Computed values

Hf on Si's site next to interstitial O in α-quartz SiO2 (P3221) (charge -2, C1 symmetry, atom: the defect's O, with 1 Si and 1 Hf as neighbours) was studied in HSE06 at r2SCAN's lattice, where its single-atom (Einstein) wavenumber (stiffest axis, with all other atoms held) equals 796 cm-1.